{"formula": "clean (111) surface of iridium", "case": "F atom (in F4W; bonded to W; one of 4 alike) of the adsorbed product of the step WF5* → WF4* + F* (earlier: WF6 dissociates at its bond to F), adsorbed at a surface density of 0.98 × 10¹⁴ per cm²", "xc": "RPBE ΔSCF on r2SCAN+rVV10 geometries", "remark": "not checked against measurements; the product may have lower forms", "F 1s core-level shift (CLS) from F bound to W in gas-phase WF6 after conversion to the vacuum scale by adding the adsorbate-free surface's work function [eV]": -3.58}
{"formula": "C2H6* dissociation to C2H5* + H* on the IrAl(110) surface exposing both Al and Ir", "xc": "r2SCAN+rVV10//rev-vdW-DF2", "remark": "not checked against measurements", "surface reaction energy ΔE, each adsorbate in its own cell [eV]": -0.16}
{"formula": "CH3N(C)CHCN(CH2)CH3 adsorbate on Co(0001)", "xc": "rev-vdW-DF2", "d_min(C–Co), adsorbate C to surface Co [angstrom]": 1.85, "d_min(N–Co), adsorbate N to surface Co [angstrom]": 2.02, "longest C-N bond length in the adsorbate [angstrom]": 1.47, "C–C bond distance in the adsorbate [angstrom]": 1.38}
{"formula": "indium gallium zinc oxide", "sg": "No. 10", "case": "Li_Zn–V_O complex, Ga and Zn ordered in rows, charge +1, on the O site with 1 Zn at 1.98 Å and 3 In at 2.15 to 2.17 Å, atom: O with 1 Ga at 1.89 Å, 1 Li at 1.91 Å, 1 Zn at 1.99 Å and 1 In at 2.37 Å, 1.9 Å from the defect", "xc": "r2SCAN ΔSCF", "remark": "such values missed their lab check", "O 1s XPS chemical shift vs. the equivalent site in the defect-free crystal [eV]": -0.22, "O 1s binding energy minus its site-averaged value in the defect-free lattice [eV]": -0.15, "initial-state O 1s binding-energy shift with respect to the corresponding site in the pristine crystal [eV]": -0.06, "final-state term of the O 1s CLS (referenced to the equivalent site in the defect-free bulk) [eV]": -0.16}
{"formula": "the aqueous half-reaction [RuO2(OH)(H2O)2]⁺ + H2O + 2 H⁺ + 2 e⁻ ⇌ [Ru(OH)3(H2O)3]⁺", "xc": "PBE0-D3(BJ)/SMD//B3LYP-D4 with no outer waters", "remark": "the same calculation in ωB97M-V/SMD missed its lab check; the method's mean absolute error on like measurements is 0.38 V; a closed shell was kept, though an open one is lower", "E° vs SHE [V]": 1.25}
{"formula": "cyclo[C(C)CCHCHCHCH] adsorbed on Mo(110) precovered with 10.7 O per nm²", "case": "1.12 nm² cell", "xc": "optB88-vdW//rev-vdW-DF2", "remark": "the same calculation in rev-vdW-DF2 missed its lab check on clean surfaces; the layer has a lower arrangement that the search missed", "formation energy relative to CH4(g) and H2(g) [eV]": 7.35, "change in adsorbate binding energy from the clean surface (positive = weakened, negative = strengthened) [eV]": 1.19}
{"formula": "monoclinic ZrO2(-111), hydroxylated (4.5 bridging OH per nm²)", "case": "reaction O-H* + HfCp(OMe)3 → O-Hf(OMe)3* + CpH (HfCp(OMe)3 = (cyclopentadienyl)trimethoxohafnium), surface cell area 1.33 nm²", "xc": "r2SCAN+rVV10", "d_Hf-O (new bond, product state) [angstrom]": 1.91}
{"formula": "amorphous In-Ga-Zn-O (In:Ga:Zn = 2:2:1)", "case": "In atom (neighbours O at 2.12, 2.14, 2.22, 2.23, 2.24 and 2.29 Å; nearest metal Ga at 3.03 Å; 3.29 Å from the defect) at interstitial H (charge +1; as a hydroxyl; nearest metals Ga at 2.4 Å, In at 2.5 Å, Ga at 2.7 Å, Ga at 2.8 Å and In at 3.2 Å)", "xc": "HSE06 on r2SCAN geometries", "remark": "such values missed their lab check, which had only other elements; a learned potential made the glass; the sign means little, as η is near 1", "¹¹⁵In quadrupolar coupling constant C_Q [MHz]": 127, "electric field gradient asymmetry parameter": 0.91}
{"formula": "single Al atom adsorbed on Cu(111)", "xc": "transition-state theory on PBEsol with r2SCAN+rVV10's prefactor", "remark": "the same calculation in r2SCAN+rVV10 missed its lab check on barriers; only a scale, as the barrier is under 3 kT", "hopping rate per path in the easiest direction at 25 °C [s⁻¹]": 4e+11, "hopping rate per path in the easiest direction at 100 °C [s⁻¹]": 5.8e+11, "hopping rate per path in the easiest direction at 250 °C [s⁻¹]": 8.9e+11, "hopping rate per path in the easiest direction at 400 °C [s⁻¹]": 1.1e+12}
{"formula": "rutile titanium(IV) oxide", "sg": "No. 136", "case": "point defect Mo_Ti", "xc": "r2SCAN with HSE06 band edges", "remark": "less sure for a partly filled d or f shell; the host's gap is unsure", "ε(+2/+1) − Ev [eV]": 2.25, "Ec − ε(+2/+1) [eV]": 1.12}
{"formula": "4H-polytype SiC(0001) covered by H", "case": "reaction Al(CH3)3(g) + H* → Al(CH3)2* + CH4(g) (exchange with a surface group; the two bonds swap partners) at a surface Si atom, 0.98 nm² supercell", "xc": "r2SCAN+rVV10", "remark": "not checked against measurements", "ΔE_ads before reaction (negative if bound) [eV]": -0.38, "E_rxn (separated products vs. separated reactants) [eV]": -0.28, "E(adsorbed products) − E(separated reactants), before desorption [eV]": -0.42, "desorption energy of the gas-phase product [eV]": 0.14}
{"formula": "pristine monoclinic HfO2(-111)", "case": "etch step CF4(g) → CF3 (on 1 O) + F (on 1 Hf) (CF4 breaking its C-F bond), 1.31 nm² supercell", "xc": "ωB97M-V//r2SCAN+rVV10", "remark": "not checked against measurements", "adsorption energy of the reactant in the initial state, negative when bound [eV]": -0.42, "reaction energy ΔEr from the isolated reactants to the product [eV]": -2.24}